First-principles data

Task: estimate the LAK result for tetragonal Sr₂LaBiO₆ (P4/mmm, No. 123) (remark: doubtful).
Answer: density of states within about 0.2 eV of the Fermi level 0.237 states/eV per atom

Task: estimate the PBE result for orthorhombic YbScSi₂ (Amm2, No. 38) ((100)-plane biaxial strain: +1.5%, cell clamped out of plane) (remark: doubtful).
Answer: density of states within about 0.2 eV of the Fermi level 0.591 states/eV per atom, mean Fermi velocity 3.427 10⁵ m/s and energy relative to the unstrained cell 4.748 meV/atom

Task: estimate the optB88-vdW result for monoclinic CuBSe₂ (Cm, No. 8) (at 5 gigapascals).
Answer: density of states within about 0.2 eV of the Fermi level 0.374 states/eV per atom and mean Fermi velocity 4.029 10⁵ m/s

Q: What does LDA give for trigonal NbWSe₂Te₂ (P3m1, No. 156)?
A: The density of states within about 0.2 eV of the Fermi level is 0.584 states/eV per atom.